When intermetallic Nb3NiZn in I4mm, No. 107 (under uniaxial strain of -1.6% in the [100] direction) is calculated with PET-OMAD-S (machine-learned potential), the volume per atom is 15 Å3/atom. We ran PBE on InGa2Al3Sb6 in P31m (-2.4% uniaxial strain along [0001]) and found that its E_strained − E_unstrained is 5.490 meV/atom and its uniaxial stress (+ tensile, − compressive) is -2.249 GPa. When wurtzite boron nitride (under uniaxial strain of -3% in the [0001] direction) is calculated with MACE-MPA-0+D3(BJ) (machine-learned potential), the E_strained − E_unstrained is 17.84 meV/atom and the uniaxial stress (+ tensile, − compressive) is -33.62 GPa. When As3Se2S in P-3m1, No. 164 is calculated with PET-MAD-S 1.6 (machine-learned potential), the E_form is 0.2 eV/atom.